First-principles data

| crystal | symmetry | functional | crystal density [g cm⁻³] | formation energy with respect to competing phases [meV/atom] | density of states at the Fermi level [per eV per atom] |
|---|---|---|---|---|---|
| La4NiBi2 | I-42d | GGA-PBEsol | 8.10 | 95 | 0.75 |